We ran HISS on NaSr2InI4Br2 (P1) (remark: doubtful: it includes the strain energy of another functional's geometry) and found that its ΔE_mix vs. R3 NaSr2InBr6 and R3 NaSr2InI6 is 6.889 meV/atom.

We ran PBEsol+D3 on NaSr2InI2Br4 (P1) (remark: doubtful: it includes the strain energy of another functional's geometry) and found that its ΔE_mix vs. R3 NaSr2InBr6 and R3 NaSr2InI6 is 3.712 meV/atom.